Simulation summary

Crystal	Symmetry	Case	Theory	Vacuum work function [eV]
Pd3Te	I-4	(110) surface, 14.4 Å film	r2SCAN+SOC	4.56